Q: What does PBEsol+SOC give for BaCoSeSO8 (Cm) (remark: doubtful: it includes the strain energy of another functional's geometry)?
A: The mixing enthalpy with respect to C2/m BaCoS2O8 and C2/m BaCoSe2O8 is 3.991 meV/atom.